Calculated properties

| formula | symmetry | case | functional | electron affinity χ [eV] |
|---|---|---|---|---|
| InAgS₂(100) slab | #33 | 10.5 Å film | vdW-DF2 | 5.21 |
| InAl2NAs2 | - | (11-20) film, about 8 Å thick (on the ordered crystal's own axes), with Sb for the outermost As | TASK | 3.52 |